With WC, we obtain for V substituting for Ti (site 3 of 4) in Ti4NbAl2C3 in R3m (25% V) a DOS near EF (about ±0.4 eV) of 0.405 states/eV per atom.
With r2SCAN, we obtain for the (100) surface plane of Ge2NiPt in Pmn21 (5.4-Å-thick slab) a DOS near EF (about ±0.4 eV) of 0.500 states/eV per atom.
With PBE, we obtain for a hafnium-on-zirconium substitution in ordered Zr0.5Ti0.5N in R-3m (site fraction 1/7) a DOS near EF (about ±0.4 eV) of 0.384 states/eV per atom.
With LDA, we obtain for In2AlGaSn8P4 in P-6m2 a DOS near EF (about ±0.4 eV) of 0.431 states/eV per atom.